Task: estimate the py-sc-fermi, on r2SCAN's energies with HSE06's band edges result for V8BaO21 (P-1, triclinic) (remark: perhaps far too low).
Answer: log10 valence-band hole density (cm⁻³, T = 700 K) 3.4